DFT results

With ωB97X-D3(BJ), we obtain for gaseous Sb(NHMe)3 (name: tris(methylamido)antimony) a Hirshfeld charge of the antimony atom of 0.44 e, a least positive Hirshfeld charge on one methylamido ligand of -0.15 e and a most positive Hirshfeld charge on one methylamido ligand of -0.14 e.